DFT results

With r2SCAN meta-GGA, we obtain for the MoSi2(110)/Cl/MoSi2(110) contact (C11b leads, 11.3 Cl atoms/nm²) (written bottom/top, parallel close-packed rows) (remark: an idealized interface) a σ_Bader(Cl) of -7.5 e/nm².

Calculations on the D513 Ni2Al3(11-20) / 7.4 Cl atoms per nm² / D513 Ni2Al3(11-20) junction (written bottom/top, parallel close-packed rows) with r2SCAN meta-GGA (remark: an idealized interface; a lower structure may exist) yield a σ_Bader(Cl) of -7.0 e/nm².

With r2SCAN meta-GGA, we obtain for the fcc Ir(001) / 6.8 Cl atoms per nm² / fcc Ir(001) junction (listed from the bottom up, close-packed rows parallel) (remark: an idealized interface; a lower structure may exist) a σ_Bader(Cl) of -2.5 e/nm².

With r2SCAN meta-GGA, we obtain for the bcc Mo(110) / 12.5 Cl atoms per nm² / bcc Mo(110) junction (listed from the bottom up, close-packed rows parallel) (remark: an idealized interface) a σ_Bader(Cl) of -7.8 e/nm².

With r2SCAN meta-GGA, we obtain for the Cl-decorated interface (8.2 Cl/nm²) between two Si-terminated fluorite CoSi2(111) crystals (aligned leads with parallel close-packed rows, layers given bottom to top) (remark: an idealized interface; a lower structure may exist) a σ_Bader(Cl) of -6.1 e/nm².